First-principles data

Crystal; Space group; System; Theory; Remark; Result; experiment
breaking of the Si-B bond in SiF3-BH3⁻ by HF2⁻ in aqueous solution, with the anion as a cluster model of boron-doped silicon; -; explicit solvation by 3 further H2O, 1 mol dm⁻³ etchant, by an associative mechanism; ωB97M-V/C-PCM//B3LYP-D4; "this method missed its lab check; the change with temperature is unreliable; continuum solvation is poor at so high a charge"; decadic logarithm of the Eyring–Polanyi rate per bond in s⁻¹ at 80 °C with etchant at 1 mol dm⁻³ -6.0; -
beta-Ga2O3; C2/m; Cl_O-Be_Ga complex, charge +1, spin 1/2, on the Ga site with 4 O at a mean 1.84 Å and the O site with 3 Ga at a mean 1.91 Å, about C1 symmetry, nucleus: Ga with 4 O at 1.81 to 1.89 Å, 3.16 Å from the atom with the most spin; hybrid DFT (HSE06); the isotropic part lacks core polarization; "gallium-69 contact hyperfine constant -34.0 MHz; ⁶⁹Ga anisotropic hyperfine parameter b (A∥ = a + 2b) 0.59 MHz"; -
gas-phase reaction MoH2Cp2 + Si(NH2)4 → MoH(NHSi(NH2)3)Cp2 + H2; -; "second reactant: a molecular model of an amino group; surface modeled: silicon nitride"; transition-state theory with Eckart tunneling on ωB97M-V//ωB97X-D3(BJ); not checked against measurements; "log10 of the ratio of reaction rate to collision rate at 100 °C in the high-pressure limit -45.4; log10 of the ratio of reaction rate to collision rate at 200 °C in the high-pressure limit -37.0; log10 of the ratio of reaction rate to collision rate at 300 °C in the high-pressure limit -31.5; log10 of the ratio of reaction rate to collision rate at 400 °C in the high-pressure limit -27.6"; -
amorphous ternary oxide containing indium and zinc in a mole ratio of 1 to 2; -; "O atom (bonded to 2 In and 1 Zn; to 3 In and 1 Zn without the defect; 3.00 Å from the defect) at an O vacancy holding one H (charge +1; as H on metal; the missing O was bonded to 1 In and 3 Zn; nearest metals Zn at 1.9 Å, Zn at 1.9 Å, In at 2.4 Å, Zn at 2.8 Å and In at 3.0 Å)"; DFT (r2SCAN); "not checked against measurements; a learned potential made the glass; includes a lasting rearrangement of the glass; without the cell's charged background, about 0.2 eV higher per unit of positive charge; with the core hole its sign may differ"; "O 1s binding energy shift in the initial-state approximation, relative to the O mean in the pristine film -0.09 eV; defect-induced initial-state shift in the O 1s binding energy of the same atom -0.02 eV"; -
amorphous multicomponent oxide with In, Ga and Zn cations in a mole ratio of 3:2:1; -; "O atom (neighbours Ga at 1.91 Å (which has 3 O), In at 2.20 Å (6 O), In at 2.25 Å (6 O), In at 2.27 Å (6 O); 2.53 Å from the defect) at an O vacancy with one H 2.0 Å away (charge -1; as H on metal; the missing O was bonded to 3 In and 1 Ga; the metals nearest to the vacant site are Ga at 1.8 Å, In at 1.8 Å, In at 2.2 Å, In at 2.4 Å and Ga at 3.8 Å)"; DFT (r2SCAN); "such values missed their lab check; a learned potential made the glass; it may ionize in a larger cell; metals trap two of the electrons, and in HSE06 such forms are almost never as stable as charge +1; the sign means little, as η is near 1"; "NQCC C_Q for ¹⁷O 1.64 MHz; quadrupolar asymmetry parameter ηQ 0.86"; -
GaN; P63mc; O on N's site at the perfect basal screw dislocation, Burgers vector 1/3⟨11-20⟩, line along ⟨11-20⟩, core structure: shuffle set, in the middle of a six-membered ring, one defect per 12.7 Å of line; DFT (r2SCAN); -; "shortest bond length of O at the dislocation core in the +1 charge state 1.86 angstrom; net atomic charge of O at the dislocation core from Löwdin population analysis, charge state +1 -0.70 e; distance r from the core center, most stable site, charge state +1 1.7 angstrom; excess Voronoi cell volume in the defect-free core at its preferred segregation site (charge state +1) 2.6 %"; -
hydroxylated α-Al2O3(0001) (15.3 nm⁻² bridging OH) with 5.1 nm⁻² of the OH exchanged for Br; -; 1.37 nm² surface cell; r2SCAN+rVV10; a rebuilt layer, which a real surface needn't reach; "mean Bader charge on the unmodified surface, lifted Al bonded to 2 added Br 2.60 e; post-modification mean Bader charge, lifted surface Al bonded to 2 added Br 2.49 e"; -
B_Si + H near the SiO2/Si(001) interface (model 3); -; Si side of interface 1, d = 3.5 Å; hybrid DFT (HSE06); "one site in one model; its depth differs with its charge"; total spin magnetization in charge state -2 0.00 μ_B; -
amorphous multicomponent oxide with In, Ga and Zn cations in a mole ratio of 2:1:2; -; "In atom (neighbours O at 2.04, 2.06, 2.18, 2.19 and 2.22 Å; nearest metal Zn at 3.12 Å; 2.68 Å from the defect) at interstitial H (charge +1; as a hydroxyl; nearest metals Zn at 2.5 Å, In at 2.7 Å, Zn at 2.7 Å, In at 2.8 Å and In at 3.5 Å)"; LAK on r2SCAN geometries; "such values missed their lab check, which had only other elements; a learned potential made the glass; includes a lasting rearrangement of the glass"; "¹¹⁵In quadrupolar coupling constant C_Q -221 MHz; quadrupolar asymmetry parameter ηQ 0.27"; -
amorphous ternary oxide containing indium and zinc in a mole ratio of 1 to 1; -; "Zn atom (bonded to 4 O; 3.26 Å from the defect) at interstitial H (charge -1; as a hydroxyl; nearest metals In at 2.2 Å, Zn at 2.3 Å, Zn at 2.3 Å, Zn at 2.5 Å and Zn at 2.8 Å)"; DFT (r2SCAN); "not checked against measurements; a learned potential made the glass; it may ionize in a larger cell; metals trap two of the electrons, and in HSE06 such forms are almost never as stable as charge +1; without the cell's charged background, about 0.2 eV higher per unit of positive charge; with the core hole its sign may differ"; "Zn 1s binding energy shift in the initial-state approximation, relative to the Zn mean in the pristine film 0.58 eV; defect-induced initial-state shift in the Zn 1s binding energy of the same atom -0.08 eV"; -
Ti2CN; I41/amd; O bound to the C vacancy; RPBE on rescaled r2SCAN geometries; "not checked against measurements; the lowest interstitial has a host atom off its site, which may take a high barrier to reach; in the undisturbed crystal it would dissolve less, bind to vacancies much more strongly and perhaps move faster; the lone vacancy reconstructs, with one N atom moved from its own site to a site of C"; "log10 of the vacancy-to-host-atom ratio at which half of the oxygen is trapped at 100 °C -64.8; log10 of the vacancy-to-host-atom ratio at which half of the oxygen is trapped at 400 °C -35.8; log10 of the vacancy-to-host-atom ratio at which half of the oxygen is trapped at 800 °C -22.4"; -
hydroxylated m-ZrO2(-111) slab with 4.5 bridge-bonded OH per nm² of surface; -; "Ta atom (in C10H31N5Ta; bonded to 5 N, and to O of the surface) of reacted Ta(NMe2)5 (turned into C10H31N5Ta (with H from the slab, on O)), at a coverage of 0.75/nm²"; r2SCAN ΔSCF on r2SCAN+rVV10 geometries; "not checked against measurements; other products may be lower; less sure for a transition metal in a compound"; "core-level Ta 4f7/2 binding-energy shift relative to Ta bonded to 5 N in gaseous Ta(NMe2)5 0.14 eV; initial-state part of the Ta 4f7/2 shift (relative to Ta bonded to 5 N in gaseous Ta(NMe2)5) 1.01 eV; final-state (screening) part of the Ta 4f7/2 shift (relative to Ta bonded to 5 N in gaseous Ta(NMe2)5) -0.87 eV"; -
gas-phase protolysis Pt(MeCp)(CH3)3 + PH3 → Pt(CH3)3(PH2) + MeCpH; -; MeCpH: 1-methylcyclopentadiene; ωB97X-D3(BJ); a species has a lower, rearranged form; "ΔS_rxn at 298 K and 1 bar 43.9 J/(mol K); reaction zero-point energy change ΔE_ZPE 1.8 kJ mol⁻¹"; -
clean Ru(0001); -; "band of the C-C stretch of CH bonded to two C and Ru (the highest in wavenumber of 5 such; 2 modes per cell) at the reacting site after the step RuCp2 → Ru(C5H5)* + C5H5*, cell area 1.0 nm²"; r2SCAN+rVV10; "such values missed their lab check in r2SCAN+rVV10; the product may have lower forms"; "ω_harm (intensity-weighted mean) 1370 cm-1; harmonic frequency of the deuterated isotopologue (D replacing H) 1338 cm-1"; -
PtSi; Pnma; (101) surface, MnP-type structure, axes b < a < c, 16.3 Å slab, relaxed in the 1×1 cell, cut between atomic planes 0.78 Å apart, with Si outermost on both sides; DFT (r2SCAN); in r2SCAN the structure is unstable, or nearly so, even before it's strained; electron work function 5.07 eV; PtSi (Pnma): work function 5.4 eV (300 K)
hydroxylated wurtzite ZnO(10-10) (OH_t 3.0 nm⁻², OH_br 3.0 nm⁻², H2O 3.0 nm⁻²); -; "surface O atom (bonded to H and 3 Zn; donating an H bond to O; 1.7 Å below the adsorbate-free surface's top heavy atom) beside reacted HCOOH (split into CHO2 (on Zn) and H (on O)), at a coverage of 0.75/nm²"; PBEsol ΔSCF on r2SCAN+rVV10 geometries; other products may be lower; "binding energy Eb of the oxygen 1s level with respect to the vacuum level of the surface without adsorbates (calibrated to one measured line) 536.45 eV; binding energy offset of the oxygen 1s photoemission peak from the substrate's own peak 1.40 eV"; -
P63mc 4H-SiC with 2.78% Tl occupancy of the C sublattice (1.3×10²¹ cm⁻³); -; periodic supercell, dopant charge state q = 0, h site next to 4 Si, undoped r2SCAN cell parameters, site point group 3m, SOC not included; DFT (r2SCAN); "not checked against measurements; another form is close in energy, and other methods may prefer it"; "calculated mean energy of the third-lowest minority-spin impurity band in the gap (above the valence band edge) 2.10 eV; calculated bottom of the third-lowest minority-spin impurity band in the gap (above the valence band edge) 1.69 eV; calculated top of the third-lowest minority-spin impurity band in the gap (above the valence band edge) 2.40 eV; filling of the third-lowest minority-spin impurity band in the gap 39 %; share on Tl of the third-lowest minority-spin impurity band in the gap 30 %; share on Tl's neighbors of the third-lowest minority-spin impurity band in the gap 25 %"; -
(-111) facet of monoclinic HfO2 hydroxylated to 2.3 terminal and 2.3 bridging OH sites per nm²; -; "band of the bend of OH bonded to two Hf (the highest in wavenumber of 4 such; one mode per cell) at the reacting site after the step O-H* + Si(nPr)Cl3 → O-Si(nPr)Cl2* + HCl, cell area 1.3 nm²"; DFT (PBEsol); "not checked against measurements; the product may have lower forms; rough, from few k-points"; sum of the two in-plane components of the infrared intensity per cell 110 km/mol; -
gaseous Ru(EtCp)(dmpd); -; name: (2,4-dimethylpentadienyl)(ethylcyclopentadienyl)ruthenium (DER); G0W0@ωB97X-D3(BJ)//ωB97X-D3(BJ); not checked against measurements; "IE of occupied level 1, numbered from the top with degenerate levels merged 7.2 eV; IE of occupied level 2, numbered from the top with degenerate levels merged 7.2 eV; IE of occupied level 3, numbered from the top with degenerate levels merged 8.0 eV; IE of occupied level 4, numbered from the top with degenerate levels merged 8.1 eV; IE of occupied level 5, numbered from the top with degenerate levels merged 8.3 eV; IE of occupied level 6, numbered from the top with degenerate levels merged 9.6 eV"; -
zinc-blende SiGe; F-43m; Cd on Si's site, an ordered alloy, charge 0, spin 1, about C3v symmetry, nucleus: Si with 4 Ge at 2.38 to 2.41 Å, 2.38 Å from the atom with the most spin, mean of 6 alike; PBEsol on HSE06 geometries; "the ground state is unsure; probably depends on the cell's size; the isotropic part lacks core polarization"; "²⁹Si a_iso -1.17 MHz; anisotropic ²⁹Si hyperfine constant b (A∥ = a + 2b) -1.60 MHz"; -
Sc on Al sites at the coincidence-matched interface of N-terminated wurtzite AlN(000-1) with Al3Sc(111); -; Γ = 1/1.16 nm⁻² (antisite atoms), 4:13 surface-cell registry, azimuthal rotation 13.9°, AlN strained 3.2% and 3.2%; DFT (PBEsol); "the same calculation in r2SCAN missed its lab check; an idealized interface, with no sites tried inside the AlN; the conductor would break within itself first; the fracture surfaces are metastable"; antisite-induced change in W_sep per atom, Rice–Wang thermodynamic model, antisite on the Al3Sc fracture surface (negative if embrittling) 0.37 eV; -
gas-phase dissociative electron attachment e⁻ + Hf(OMe)4(PMe3) → Hf(OMe)3(PMe3) + OCH3⁻; -; -; PBE0-D3(BJ)//ωB97X-D3(BJ); not checked against measurements; thermodynamic threshold energy at 0 K 3.40 eV; -
the transition state of the gas-phase ligand exchange MoCp2Cl2 + BH3 → MoHCp2Cl + BH2Cl; -; singlet path; ωB97X-D3(BJ); -; "absolute frequency of the imaginary mode 509 cm-1; total Hirshfeld charge of the reactant 1 fragment 0.43 e"; -
F-bearing amorphous SiO2, rearranged; -; one impact of a neutral 25 eV Xe atom, 0 K slab, normal-incidence trajectory whose line lies 0.56 Å from F 1.4 Å under the top and 0.92 Å from Si 2.3 Å under the top, taken at the projectile's force maximum; DFT (r2SCAN); "not checked against measurements; one trajectory, not a mean; a learned potential made the glass"; PE vs. resting slab + distant projectile 4.48 eV; -
amorphous ternary oxide containing indium and zinc in a mole ratio of 1 to 3; -; O atom (neighbours Zn at 1.90 Å (which has 4 O), Zn at 1.94 Å (4 O), In at 2.11 Å (5 O), Zn at 2.44 Å (5 O)), defect-free quenched configuration #7, spectral broadening 1 eV, measured ZnO peak used as the energy calibration standard; r2SCAN with half a core hole; "not checked against measurements; a learned potential made the glass"; "O K-edge XAS peak cross-section (1st of 4 peaks) 0.88 Mb; O K-edge XAS peak cross-section (peak 2 of 4) 0.99 Mb; O K-edge NEXAFS cross section at the 3rd of 4 maxima 1.03 Mb; peak absorption cross section σ_peak at the oxygen K edge (4th peak out of 4) 0.53 Mb"; -
amorphous In-Ga-Zn oxide (In:Ga:Zn = 3:1:1); -; "O atom (of a hydroxyl; neighbours In at 2.27 Å (which has 5 O), In at 2.28 Å (5 O), In at 2.29 Å (6 O); H at 0.967 Å; 0.97 Å from the defect) at interstitial H (charge +1; as a hydroxyl; nearest metals In at 2.5 Å, Ga at 2.6 Å, In at 2.7 Å, In at 2.7 Å and In at 2.7 Å)"; DFT (r2SCAN); "such values missed their lab check; a learned potential made the glass"; "NQCC C_Q for ¹⁷O -6.31 MHz; quadrupolar asymmetry parameter ηQ 0.46"; -
hexagonal La2O3; P-3m1; Y_La-Al_La complex, charge 0, C1 but nearly Cs symmetry, local vibrational mode: the highest of 4, mainly a stretch of O-Al; RPBE at r2SCAN's lattice; its lab check passed, but had no case like this; harmonic vibrational wavenumber 671 cm-1; -
pristine Cu2O (111) facet; -; "C atom (in C13H17HfO; bonded to 3 C and Hf; one of 2 alike) of reacted Hf(MeCp)2Me(OMe) (split into C13H17HfO (on O) and CH3 (on Cu)), at a coverage of 0.81/nm²"; r2SCAN+rVV10; "another termination may be more stable; the surface is metastable, as it has a lower form; includes a rearrangement of the slab; other products may be lower"; "minimum C–C bond length 1.41 angstrom; longest C-C bond distance 1.49 angstrom; r(C-Hf) 2.58 angstrom; z − z(top heavy atom of the adsorbate-free surface) 2.7 angstrom"; -
Br-modified Si(100) (10.2 Br atoms/nm² added to the clean p(2×2) buckled-dimer surface); -; recoil ejection of Br from the surface, outermost Br atom with 1 Br-Si bond to the surface, 3.014 eV recoil along the outward surface normal, 1.18 nm² cell, 0 K, single trajectory; r2SCAN molecular dynamics; -; ΔPE at 375.07 fs 2.43 eV; -
ZnInGaO4; R3m; Nb_In, ordered model, q = +2, n_def = 1×10²⁰ cm⁻³, without phonon-carrier scattering; PBEsol (partly with r2SCAN force constants) + T-matrix and Boltzmann transport; "the same calculation in r2SCAN missed its lab check on dopants that give free carriers; the change in the bonds probably reaches beyond the atoms calculated; the real, disordered material conducts heat much less well"; mean phonon-defect scattering rate τ⁻¹ at 3 THz from the mass perturbation VM alone 10 ns⁻¹; -
near-interface Ga dangling bond (3 × N back bonds) with NH2 added, Si3N4 on polar GaN faces; -; 0.6 Å deep in GaN, interface 1, Ga-face (0001) GaN/Si3N4; hybrid DFT (HSE06); "one site in one model; the defect moves or rebonds away from this site; the site was built around H, so may be tight; a lower structure may be missing; the passivant also bonds to other atoms; its depth differs with its charge; not checked against measurements"; binding energy of NH2 (positive for bound) referenced to the free NH2 radical, EF at the conduction-band minimum of GaN 3.55 eV; -
amorphous ternary oxide containing gallium and zinc in a mole ratio of 2 to 1; -; "O atom (bonded to 2 Ga and 1 Zn; 2.83 Å from the defect) at interstitial H (charge -1; as H on metal; nearest metals Ga at 1.6 Å, Ga at 2.7 Å, Zn at 3.0 Å, Zn at 3.0 Å and Ga at 3.1 Å)"; DFT (r2SCAN); "such values missed their lab check; a learned potential made the glass; usually not the lowest form at this charge"; "NQCC C_Q for ¹⁷O 5.44 MHz; quadrupolar asymmetry parameter ηQ 0.55"; -